We ran PBE on a 2D form of As4 I3 P3 (in-plane strain: +1%, biaxial) and found that its average nearest-neighbour interatomic distance is 2.545 Å, its vertical distance between the top and bottom atoms is 6.081 Å, its shortest bond length from P to its first coordination sphere is 2.295 Å and its maximum first-shell bond length around phosphorus is 2.615 Å.